First-principles data

We ran r2SCAN on Mn2Fe4Ge2C [Fmmm] and found that its volume is 12.1 A^3/atom.